{"compound": "cubic Zn3MgO", "space_group": "Pm-3m", "method": "MACE-MPA-0 (machine-learned potential)", "c11 [GPa]": 307.8, "c12 [GPa]": 39.67, "c44 [GPa]": -35.95}
{"compound": "rhombohedral Li2CaMgI6", "space_group": "R3", "method": "GGA-PBEsol", "electron effective mass [m0]": 1.16}
{"compound": "orthorhombic Na2AgAuTe2", "space_group": "Ama2", "method": "r²SCAN", "E_form [eV per atom]": -0.6}
{"compound": "tetragonal Tl2NaSbO4", "space_group": "I-4", "method": "GAM", "calculated bandgap [eV]": 2.3}
{"compound": "C7H7NO3Se", "space_group": "P-1", "method": "B3PW91", "calculated direct gap Eg,dir [eV]": 3.366}
{"compound": "TiTaRe3", "space_group": "Fmm2", "system": "-2.4% biaxial strain in the (001) plane", "method": "PET-MAD-S 1.6 (machine-learned potential)", "E(ε) − E(0) [meV atom⁻¹]": 19.74, "average in-plane stress (tensile positive) [GPa]": -9.136}
{"compound": "monoclinic CsVSe2", "space_group": "C2/c", "system": "spins antiparallel between neighbouring (110) planes", "method": "GGA-PBEsol", "electronic density of states near the Fermi level (within about 0.4 eV) [states/eV per atom]": 0.577, "maximum spin magnetic moment on a single atom [μB]": 0.488, "relative energy vs. FM start [meV per V atom]": -1.10}
{"compound": "tetragonal Cs5CoSeO2", "space_group": "P4/mmm", "method": "MS1", "mean atomic volume [Å3/atom]": 38}
{"compound": "FeZn", "space_group": "P4/mmm", "method": "vdW-DF-cx+SOC", "magnetic moment [μB per atom]": 1.1}
{"compound": "trigonal Ta2TiSiC4", "space_group": "P3m1", "system": "+2% equibiaxial strain in (10-10), other strain components zero", "method": "r²SCAN", "mean nearest-neighbour (NN) spacing [Å]": 2.019, "shortest Si–neighbor distance in the first coordination shell [Å]": 1.932, "longest Si bond length in the first coordination shell [Å]": 2.016}
{"compound": "tetragonal K2ZnSnSe4", "space_group": "I-42m", "method": "MS-PBEl", "E_form [eV per atom]": -0.8}
{"compound": "rhombohedral V2WFe2", "space_group": "R-3m", "method": "GGA-PBEsol", "shear sound speed (polycrystalline) [km/s]": 3.253, "θD from elastic constants [K]": 466.4}
{"compound": "Mg3HgSe4", "space_group": "Pmm2", "system": "on the lattice of Cd3HgSe4", "method": "HSEsol", "calculated direct gap Eg,dir [eV]": 1.962}
{"compound": "monoclinic Sc4SbTe3S", "space_group": "Cm", "method": "SevenNet-l3i5 (machine-learned potential)", "E_form [eV per atom]": -1.3}
{"compound": "orthorhombic Cu2GaBSe4", "space_group": "Ama2", "system": "with the lattice vectors of Cu2InBSe4", "method": "LDA", "electronic density of states near the Fermi level (within about 0.4 eV) [states/eV per atom]": 0.151}
{"compound": "cubic Ba6MgPbO2", "space_group": "Fm-3m", "system": "(001) plane strained biaxially by +1%", "method": "r²SCAN", "mean atomic volume [Å3/atom]": 34}
{"compound": "hexagonal La6InGa", "space_group": "P-6m2", "system": "under 2 GPa", "method": "r²SCAN", "electronic density of states near the Fermi level (within about 0.2 eV) [states/eV per atom]": 1.132}
{"compound": "MgCuSTe", "space_group": "P4/mmm", "system": "at 3 GPa", "method": "AM05", "electronic density of states near the Fermi level (within about 0.2 eV) [states/eV per atom]": 0.394, "mean magnitude of the group velocity on the Fermi surface [10⁵ m/s]": 5.572}
{"compound": "Ti3AsO2", "space_group": "P-3m1", "method": "RPA@r²SCAN", "E_form [eV per atom]": -1.8}
{"compound": "orthorhombic VMoPtNi", "space_group": "Pmmm", "method": "MACE-MPA-0 (machine-learned potential)", "remark": "without LO-TO splitting", "top zone-centre optical mode [cm⁻¹]": 215}
{"compound": "tetragonal Zr2FeIr", "space_group": "P4/mmm", "system": "parallel spins", "method": "GGA-PBEsol", "mean atomic volume [Å3/atom]": 17}
{"compound": "orthorhombic Pb2SnS3", "space_group": "Pmmn", "system": "(001) plane strained biaxially by +1%", "method": "r²SCAN", "E(ε) − E(0) [meV atom⁻¹]": 2.049, "average in-plane stress (tensile positive) [GPa]": 1.284}
{"compound": "cubic SrC6", "space_group": "Pm-3m", "method": "PET-OMat-S (machine-learned potential)", "lowest optical-branch frequency at the BZ center (negative for an imaginary mode) [cm⁻¹]": -547.9}
{"compound": "monoclinic VFe5S8", "space_group": "Pm", "system": "(001) plane strained biaxially by -1.6%", "method": "GGA-PBEsol", "electronic density of states near the Fermi level (within about 0.4 eV) [states/eV per atom]": 0.719, "E(ε) − E(0) [meV atom⁻¹]": 4.690, "average in-plane stress (tensile positive) [GPa]": -3.216}